Compound & Case & Theory & Remark & Thermodynamic threshold (T = 0 K) [eV] \\
\hline
gas-phase ion-pair formation e⁻ + SiMe2F(NHSiMe3) → SiMe2(NHSiMe3)⁺ + F⁻ + e⁻ & - & PBE0-D3(BJ)//ωB97X-D3(BJ) & not checked against measurements & 8.91 \\
gas-phase dissociative ionization e⁻ + i-C3F7OCH3 → (CF3)2CFOCH2 + H⁺ + 2 e⁻ & parent molecule: heptafluoroisopropyl methyl ether & r2SCAN-D4//ωB97X-D3(BJ) & - & 17.64 \\
electron-induced dipolar dissociation of gaseous SiFBrI into Br⁻ and SiFI⁺ & - & CCSD(T)//ωB97X-D3(BJ) & not checked against measurements & 8.25 \\
process GaHCl(g) + e⁻ → GaCl(g) + H⁺(g) + 2e⁻ & - & r2SCAN-D4//ωB97X-D3(BJ) & not checked against measurements & 14.73 \\
gas-phase dissociative electron attachment e⁻ + TeMe → Te⁻ + CH3 & - & CCSD(T)//ωB97X-D3(BJ) & not checked against measurements & 0.32 \\
the gas-phase dissociative electron attachment e⁻ + InMeI → InMe⁻ + I & - & CCSD(T)//ωB97X-D3(BJ) & not checked against measurements & 1.40 \\
gas-phase dissociative ionization e⁻ + Ni(acac) → Ni + acac⁺ (rearranged) + 2 e⁻ & acac: acetylacetonato & r2SCAN-D4//ωB97X-D3(BJ) & not checked against measurements; an electronic state is unsure & 12.54 \\
gas-phase dissociative ionization e⁻ + SnCl2(py) → SnCl(py)⁺ + Cl + 2 e⁻ & py: pyridine & B2GP-PLYP-D3(BJ)//ωB97X-D3(BJ) & not checked against measurements & 9.76 \\
the gas-phase ion-pair formation e⁻ + AuMe(CO) → AuMe⁻ + CO⁺ + e⁻ & - & B2GP-PLYP-D3(BJ)//ωB97X-D3(BJ) & not checked against measurements & 14.97 \\
gas-phase dissociative ionization e⁻ + TiCl3(NHtBu) → TiCl2(NHtBu) + Cl⁺ + 2 e⁻ & - & B2GP-PLYP-D3(BJ)//ωB97X-D3(BJ) & not checked against measurements & 17.18 \\
gas-phase dissociative electron attachment e⁻ + Zr(OtBu) → Zr⁻ + OtBu & - & PBE0-D3(BJ)//ωB97X-D3(BJ) & not checked against measurements; an atom's spin-orbit lowering may be too small & 4.26 \\
gas-phase dissociative ionization e⁻ + GeH(OMe)2 → GeH(OMe) + OCH3⁺ (rearranged) + 2 e⁻ & - & CCSD(T)//ωB97X-D3(BJ) & not checked against measurements & 9.32 \\
gas-phase negative ion formation via e⁻ + NbF₄(NCO) → NbF₃(NCO) + F⁻ & - & ωB97M-V//ωB97X-D3(BJ) & not checked against measurements & 1.79 \\
gas-phase ion-pair formation e⁻ + SnMeF → SnMe⁺ + F⁻ + e⁻ & - & r2SCAN-D4//ωB97X-D3(BJ) & not checked against measurements & 8.69 \\
gas-phase dissociative ionization e⁻ + SiH2(PMe3) → SiH2 + PMe3⁺ + 2 e⁻ & - & ωB97M-V//ωB97X-D3(BJ) & not checked against measurements & 9.37 \\
the gas-phase ion-pair formation e⁻ + HfF(NH3) → Hf(NH3)⁺ + F⁻ + e⁻ & - & PBE0-D3(BJ)//ωB97X-D3(BJ) & not checked against measurements & 9.12 \\
neutral H loss channel in DEA to gaseous NH₂Br leaving NHBr⁻ as a loosely bound complex & - & PBE0-D3(BJ)//ωB97X-D3(BJ) & not checked against measurements & 2.29 \\
the gas-phase dissociative ionization e⁻ + NbF3 → NbF2 + F⁺ + 2 e⁻ & - & B2GP-PLYP-D3(BJ)//ωB97X-D3(BJ) & not checked against measurements; a ground state's spin is unsure & 23.05 \\
gas-phase dissociative ionization e⁻ + Al(OMe) → Al + OCH3⁺ (rearranged) + 2 e⁻ & - & PBE0-D3(BJ)//ωB97X-D3(BJ) & not checked against measurements & 12.15 \\
gas-phase dissociative electron attachment e⁻ + In(O)Me → InMe + O⁻ & - & PBE0-D3(BJ)//ωB97X-D3(BJ) & not checked against measurements & 1.92 \\
gas-phase dissociative electron attachment e⁻ + MoCp(OMe) → Mo(OMe)⁻ + Cp & - & r2SCAN-D4//ωB97X-D3(BJ) & not checked against measurements & 3.40 \\
reaction CBr₃(g) + e⁻ → CBr₂⁻(g) + Br(g) & - & ωB97M-V//ωB97X-D3(BJ) & not checked against measurements & 0.35 \\
the gas-phase dissociative electron attachment e⁻ + RuHF3 → RuF3⁻ + H & - & CCSD(T)//ωB97X-D3(BJ) & not checked against measurements; a ground state's spin is unsure & -0.80 \\
the gas-phase dissociative ionization e⁻ + Ta(OEt)2 → Ta(OEt) + OEt⁺ (rearranged) + 2 e⁻ & - & PBE0-D3(BJ)//ωB97X-D3(BJ) & not checked against measurements; a ground state's spin is unsure & 11.62 \\